DFT results

Compound & Symmetry & System & Functional & Remark & Result \\
\hline
Nb$_5$Si$_3$P & P6$_3$/mcm, #193 & - & r2SCAN & - & atomic volume 15.6 Å3/atom \\
GdCuHg16Be2Se20 & P-4 & (111) slab & r²SCAN+rVV10 & perhaps lowered by a distortion & surface energy 0.45 J m⁻² \\
AlAuPt$_2$ & Pmma, #51 & - & r2SCAN & - & atomic volume 15.3 Å3/atom \\
GaCuSiTe$_4$ & I$\bar{4}$, #82 & - & r2SCAN & - & electronic part of the relative permittivity at the r²SCAN level 10.74 \\
V$_4$Si$_9$ & C222, #21 & - & r2SCAN & - & atomic volume 12.9 Å3/atom \\
CaTlN(111) & P4/nmm, #129 & - & r2SCAN & - & work function φ 3.89 eV \\
HfWSi & Pnma & (210) surface & r2SCAN & - & surface energy 2.35 J m⁻² \\
HgBa$_2$LiPSF$_2$(110) & P222$_1$, #17 & - & r2SCAN & - & surface energy 0.55 J m⁻² \\